When a complex of a gallium-for-indium substitution and a nitrogen-for-oxygen substitution (GaIn–NO) in bixbyite indium(III) oxide (charge q = -1, host site In (CN 6, d(In–O) = 2.18 Å)) is calculated with r2SCAN, the Bader charge of In (one atom 3.4 Å from the defect's centre) is 1.93 e, the Bader charge of O (mean over 2 atoms 3.4 Å from the defect's centre) is -1.29 e, the Bader charge of O (one atom 3.5 Å from the defect's centre) is -1.29 e, the Bader charge of In (one atom 3.5 Å from the defect's centre) is 1.93 e and the Bader charge of O (one atom 3.7 Å from the defect's centre) is -1.30 e.
When a complex of an indium-for-tin substitution and hydrogen at an interstitial site (In_Sn–H_i) in rutile stannic oxide (charge 0, atom: In with 6 O at 2.09 to 2.29 Å, part of the defect) is calculated with r2SCAN, the Bader charge of In (ground state) is 2.00 e.